Simulation summary

r²SCAN gives an O atom (bonded to 2 In and 2 Zn; 2.96 Å from the defect) at interstitial H (charge -1; as H on metal; nearest metals In at 1.8 Å, In at 2.0 Å, In at 2.9 Å, In at 2.9 Å and In at 3.0 Å) in amorphous indium-zinc oxide (1:1 In:Zn) (remark: not checked against measurements; a learned potential made the glass; usually not the lowest form at this charge; without the cell's charged background, about 0.2 eV higher per unit of positive charge; with the core hole its sign may differ) an initial-state ΔBE(O 1s) vs. the O mean in the defect-free film of 0.17 eV and an initial-state chemical shift of the O 1s XPS binding energy from the same atom's defect-free value of -0.08 eV.